- Li2CdGeS3Te (Cm): r2SCAN meta-GGA ΔE_f -0.89 eV/atom
- Zr3TiV2Ge4 (Amm2, no. 38): r2SCAN+rVV10 ΔE_f -0.71 eV/atom